Computed values

Compound & System & Functional & Remark & SAM thickness (uncoated surface's top atom to molecules' top atom, H atoms excluded) [Å] \\
\hline
bare Cu(111) & ordered monolayer of the carboxylic acid C3H6O2 (R-COOH → RCOO* + ½ H2, R = ethyl), 3.64 molecules per nm², 1 per cell & rev-vdW-DF2 & this kind of calculation missed its lab check & 4.3 \\